First-principles data

crystal; space group; system; theory; remark; result
(11-20)-oriented Co2Fe2Ni surface; R3m; slab thickness = 4.9 Å; HSE06; -; magnetic moment 2.2 μB per atom
L12 Co3Ta; Pm-3m; Li_Co, 1 out of 24; SOGGA11; -; density of states within about 0.4 eV of the Fermi level 1.225 states/eV per atom
AlCo6Mo; P-6m2; Ni_Co (site 2 of 2), 1 out of 18; SOGGA; doubtful: it includes the strain energy of another functional's geometry; substitution energy -0.2 eV
IrNiSi4; R-3m; Zn_Si (4-fold site), 1 out of 16; r2SCAN; -; density of states within about 0.4 eV of the Fermi level 0.246 states/eV per atom
AuF2 (gold(II) fluoride); Cmce; -; optB88-vdW; doubtful: the cell isn't fully relaxed; density of states within about 0.4 eV of the Fermi level 0.457 states/eV per atom
BiLa2Mg2OSb; Cmcm; -; MACE-MPA-0 (machine-learned potential); -; "transverse speed of sound in a polycrystal 2.051 km/s; elastic Debye temperature 235.0 K"
RbK2TiCl6; R-3; -; HSE06; -; formation energy -2.0 eV per atom
BaCa2P2; P-3m1; -; r2SCAN; -; volume 31 Å³ per atom
Ga6LaPt4; P-6m2; Au_Pt (8-fold site), 1 out of 12; r2SCAN; -; "lattice constant a 7.406 Å; lattice constant c 4.042 Å; mean distance from the doped site to its 8 nearest neighbours 2.750 Å; change in volume per atom 0.694 %"
Se6TaTe2W3; P3m1; Cl_Se (site 6 of 6), 1 out of 18; r2SCAN+rVV10+SOC; doubtful; density of states within about 0.4 eV of the Fermi level 0.350 states/eV per atom
Ga3Mg3PdPt2; P-62m; -; HSE06; -; density of states within about 0.2 eV of the Fermi level 0.315 states/eV per atom
AlRe8Ti2Zr; P3m1; -; MACE-MPA-0 (machine-learned potential); -; volume 17 Å³ per atom
Ge2Si5C5; P3m1; Sn substituting for Si (site 3 of 5), 1 in 20; rMS-RPBEl; doubtful: it includes the strain energy of another functional's geometry; substitution energy 0.7 eV
BaRh2Zn2; I4/mmm; La_Ba, 1 out of 5; optB88-vdW; -; density of states within about 0.4 eV of the Fermi level 0.437 states/eV per atom
Ti5V7; P-3m1; (10-10) surface, 4.3 Å film; r2SCAN; -; surface energy 2.2 J/m²
Al4CO4; Cmc21; Ti substituting for Al (site 2 of 3), 1 in 24; HSE06; -; "calculated widest gap near the Fermi level 2.392 eV; calculated gap between filled and empty levels 2.327 eV; net spin moment of the cell 1 μB; largest spin moment on one atom 0.745 μB"